| crystal | system | theory | lower bound on the magnitude of the TS imaginary frequency [cm⁻¹] |
|---|---|---|---|
| α-quartz SiO2(10-10) with 7.6 vicinal silanols per nm² | etch step (*O)2Si(OH)2 + H2O(g) + H2O(g) → (*O)Si(OH)3 + *OH + H2O(g) (H2O breaking the Si-O back bond, with a second H2O as the proton's relay; once the site has reacted with 1 H2O), A_cell = 1.31 nm² | r²SCAN+rVV10 | 364 |